First-principles data

Within r2SCAN+rVV10, a V_S–H complex near the a-Al₂O₃/1L-MoS₂ interface (interface 1, 1.5 Å deep in the monolayer MoS₂) (remark: one site in one model; one charge is only metastable; the same calculation in HSE06 missed its lab check) is found to have a transition level above valence band of monolayer MoS2 (-1/-2) of 2.08 eV. Within HSE06+D3(BJ), S_O near the a-HfO₂/monolayer MoS₂ interface (1.4 Å from interface 2 in a-HfO₂, coordinated by 3 Hf) (remark: one site in one model; a metastable level; a nearby site is lower; a lower state of another sort isn't counted; includes a wider rearrangement of the stack; this method missed its lab check) is found to have a transition level above valence band of monolayer MoS2 (+3/+2) of 0.30 eV, a transition level below conduction band of monolayer MoS2 (+3/+2) of 1.82 eV, a transition level above valence band of amorphous HfO2 (+3/+2) of 1.20 eV and a transition level below conduction band of amorphous HfO2 (+3/+2) of 4.35 eV.